DFT results

When rutile-type ZrO2 is calculated with DFT (PBEsol), the total (electronic + ionic) dielectric constant is 35.5. In experiments on ZrO2 (tetragonal, P42/nmc), the static permittivity is 26 (ceramic, 298 K, at 100 kHz).

We ran DFT (PBEsol) on ordered Ge0.5Si0.5O2 (Cmmm) and found that its total (electronic + ionic) dielectric constant is 12.2.

We ran DFT (PBEsol) on CsNaPo (P4/nmm) and found that its total (electronic + ionic) dielectric constant is 9.2.

When trigonal K2GeF6 (+2.4% biaxial strain parallel to (0001), zero out-of-plane strain) is calculated with DFT (PBEsol), the total (electronic + ionic) dielectric constant is 9.8.

When ordered Ga0.5Al0.5As (P-4m2) is calculated with DFT (PBEsol) (remark: doubtful), the total (electronic + ionic) dielectric constant is 13.4.

When C6H6Ga2F2O4 (P-1) is calculated with r2SCAN+D4, the total (electronic + ionic) dielectric constant is 4.4.

We ran DFT (PBEsol) on LaSF (P4/nmm) (+1% biaxial strain in the (001) plane) and found that its total (electronic + ionic) dielectric constant is 17.9.

We ran DFT (PBEsol) on SrAgTeCl (P4/nmm) and found that its total (electronic + ionic) dielectric constant is 14.9.

We ran DFT (PBEsol) on ordered Zr0.5Ti0.5O2 (I4_1md) (remark: doubtful) and found that its total (electronic + ionic) dielectric constant is 231.8. In the lab, Zr0.5Ti0.5O2 (ordered (low-temperature form)) shows a static permittivity of 38.3 (ceramic, at 8.7 GHz, 94% dense, slow cooled, cation-ordered).

When ordered K0.2Na0.8I (Immm) is calculated with DFT (PBEsol), the total (electronic + ionic) dielectric constant is 7.7.

We ran DFT (PBEsol) on Cs2Na2HgSb2 (R-3m) (remark: doubtful) and found that its total (electronic + ionic) dielectric constant is 9.5.

When Cs2YScTe4 (P-3m1) is calculated with DFT (PBEsol), the total (electronic + ionic) dielectric constant is 14.8.

When MgC2 (I4/mmm) is calculated with DFT (PBEsol), the total (electronic + ionic) dielectric constant is 18.9.

When K2TeCl4I2 (I4/m) is calculated with DFT (PBEsol), the total (electronic + ionic) dielectric constant is 8.7.

We ran DFT (r2SCAN) on vacancy-ordered double perovskite Rb2PtCl6 (ε_biax = +1% in the (001) plane) and found that its total (electronic + ionic) dielectric constant is 5.7.

When ScPS2Se2 (P1) is calculated with DFT (r2SCAN) (remark: doubtful), the total (electronic + ionic) dielectric constant is 13.7.

We ran DFT (PBEsol) on PbBiAsSe5 (P-1) (remark: doubtful) and found that its total (electronic + ionic) dielectric constant is 48.7.

When BaGe4O9 (P321) (ε_biax = +1.6% in the (11-20) plane) is calculated with DFT (r2SCAN), the total (electronic + ionic) dielectric constant is 10.6.

We ran DFT (PBEsol) on AlH3 (R-3c) (external pressure of 5 GPa) and found that its total (electronic + ionic) dielectric constant is 13.0.

When AlGaWO6 (P-31c) is calculated with DFT (PBEsol), the total (electronic + ionic) dielectric constant is 27.1.

When RbScSSe (R3m) is calculated with DFT (PBEsol), the total (electronic + ionic) dielectric constant is 14.9.

We ran DFT (PBEsol) on NaNCO (R3m) (external pressure of 12 GPa) and found that its total (electronic + ionic) dielectric constant is 3.5.

When LiAgCrO4 (I-4) is calculated with DFT (PBEsol), the total (electronic + ionic) dielectric constant is 7.2.

When C2N2O6Se2 (C2/c) is calculated with r2SCAN+D3(BJ)-ATM, the total (electronic + ionic) dielectric constant is 4.3.